Computed values

| crystal | symmetry | case | theory | remark | result |
|---|---|---|---|---|---|
| the gas-phase ligand exchange HfCl4 + AlH3 → HfHCl3 + AlH2Cl | - | - | collision-limit rate theory on CCSD(T)//ωB97X-D3(BJ) | not checked against measurements; no saddle was found, and the real rate may be far lower | log10 of an upper limit on the rate constant (cm³ molecule⁻¹ s⁻¹) at 100 °C in the high-pressure limit -13.1; log10 of an upper limit on the rate constant (cm³ molecule⁻¹ s⁻¹) at 200 °C in the high-pressure limit -12.0; log10 of an upper limit on the rate constant (cm³ molecule⁻¹ s⁻¹) at 300 °C in the high-pressure limit -11.2; log10 of an upper limit on the rate constant (cm³ molecule⁻¹ s⁻¹) at 400 °C in the high-pressure limit -10.7 |
| gas-phase reaction [RhCl(CO)2]2 → 2 RhCl(CO)2 | - | - | r²SCAN-D4//PBE0-D3(BJ) | not checked against measurements | 298 K dissociation enthalpy 229.4 kJ/mol |
| NaO₄Pd₃ | Pm3̄n, no. 223 | r2SCAN structure | r²SCAN with spin–orbit coupling | - | ρ₀λ figure of merit in the constant-mean-free-path approximation 21.7 ×10⁻¹⁶ Ω m² |
| quartz (silica) | P3₂21, no. 154 | C–C defect pair (CSi–CO), charge +2, C1 symmetry, local vibrational mode: the 4th highest of 4, shared by the defect's C and C, in a phonon gap | r2SCAN | its lab check passed, but had no case like this | ¹²C→¹³C isotope shift of the harmonic frequency with both defect C atoms substituted -23.9 1/cm |
| amorphous In-Ga-Zn oxide (In:Ga:Zn = 1:2:1) | - | O atom (bonded to 1 In, 1 Ga and 1 Zn; 3.96 Å from the defect) at an O vacancy (charge 0; the missing O was bonded to 3 Ga; nearest metals Ga at 1.6 Å, Ga at 1.6 Å, Ga at 2.4 Å, Ga at 3.2 Å and Zn at 3.4 Å) | HSE06 on r²SCAN geometries | such values missed their lab check; a learned potential made the glass | ¹⁷O quadrupole coupling constant (C_Q) 5.90 MHz |
| gas-phase oxidative addition Ru(PhEt) + SiH2Cl2 → RuH(SiHCl2)(PhEt) | - | PhEt: ethylbenzene | r²SCAN-D4//ωB97X-D3(BJ) (ωB97X-V for some structures) | the same calculation in ωB97M-V missed its lab check on transition metals' reaction enthalpies | reaction enthalpy ΔH_r (298 K) -275.6 kJ/mol |
| Ga₂O₃ with an amorphous structure | - | Ga atom (bonded to 4 O; 2.46 Å from the defect) at interstitial H (charge +1; as a hydroxyl; nearest metals Ga at 2.4 Å, Ga at 2.5 Å, Ga at 2.8 Å, Ga at 3.3 Å and Ga at 3.3 Å) | HSE06 on r²SCAN geometries | such values missed their lab check; a learned potential made the glass; includes a lasting rearrangement of the glass | C_Q (e²qQ/h) of ⁷¹Ga -28.7 MHz |
| SiH3(NMe2) adsorbed on hydroxylated wurtzite ZnO(10-10), with 3.0 terminal OH, 3.0 bridging OH and 3.0 H2O per nm² | - | coverage 0.75 per nm², intact | r²SCAN+rVV10 | at best metastable, as a reacted form is lower in r2SCAN+rVV10 | closest H···N hydrogen-bonding contact, surface O-H as donor 2.01 Å; largest change in Si–N bond distance upon adsorption 0.019 Å; largest change in C–N bond distance upon adsorption 0.011 Å |
| beta-Si₃N₄ (0001) with 6.0 OH and 6.0 NH groups per nm² | - | reaction O-H* + Ru(EtCp)2 → O-Ru(EtCp)* + EtCpH (Ru(EtCp)2 = bis(ethylcyclopentadienyl)ruthenium) at a full inhibitor layer of (dimethylamino)trimethylsilane (bound by SiMe3(NMe2) + H* → SiC3H9* + C2H7N; 2.0 per nm²), less one molecule per cell,, 1.50 nm² cell, gas at 10 Pa | transition-state theory on optB88-vdW//r²SCAN+rVV10 | not checked against measurements; from a constrained structure, not a true saddle; the slab has a lower form; with estimated vibrations | log₁₀ of the net reaction rate per surface site (s⁻¹) at 150 °C, side reactions ignored -12.1; log₁₀ of the net reaction rate per surface site (s⁻¹) at 250 °C, side reactions ignored -7.8; log₁₀ of the net reaction rate per surface site (s⁻¹) at 350 °C, side reactions ignored -5.7 |
| gas-phase dissociative electron attachment e⁻ + HfCl(OMe) → HfCl + OCH3⁻ | - | - | ωB97M-V//ωB97X-D3(BJ) | not checked against measurements; the spin-orbit correction may lower a closed shell slightly too much | reaction threshold energy from thermochemistry at 0 K 3.85 eV |
| bond scission of adsorbed H₂O that gives OH* and H* on nickel (111) | - | - | optB88-vdW//rev-vdW-DF2 | not checked against measurements | reaction energy relative to isolated adsorbed species, without coadsorbate interactions -0.45 eV |
| hydrogenated amorphous silicon carbon nitride (SiCN:H) with 39 at.% H (model composition Si₃₆N₂₂C₂₈H₅₄) | - | reaction Si-C + NH3 → Si-NH2 + H-C of one molecule with one Si-C bond, at one 1.85 Å bond picked as typical, with the attacked Si bonded to 1 H, 1 N and 2 C, and the leaving C to 1 H and 3 Si at angles of 106°, 110° and 116° to the bond, with the molecule beside it, before it reacts | r²SCAN+rVV10 | the glass is a bond-switching model | q_Bader(attacked Si) 2.83 e; atoms-in-molecules (AIM) net charge of the leaving carbon -2.13 e; q_Bader(N of the molecule) -1.21 e; Bader effective charge of the H atom that undergoes transfer 0.38 e |